Calculated properties

Compound & Space group & System & Method & Volume [Å³/atom] \\
\hline
Hf2IrAgSn2 & R3m & [1-100] axis strained uniaxially by +0.8% & PET-OMat-S+D3(BJ) (machine-learned potential) & 21.5 \\